Simulation summary

LDA predicts that ordered In0.5Sc0.5N [P3m1] has a computed smallest direct gap of 1.597 eV.